1. hexagonal Na6SiTe(11-20) in No. 187, 8.0 Å thin film: DFT (LDA) calculated band gap 0.00 eV
2. MgCu2O3 in Pmmn: revPBE+D3(BJ) average DOS within approximately ±0.4 eV of the Fermi level 0.372 states/eV per atom, spin polarization ratio near the Fermi energy 6.44 %, maximum spin magnetic moment on a single atom 0.108 μB; vs measured: ordered moment 0.32 μB (for Cu)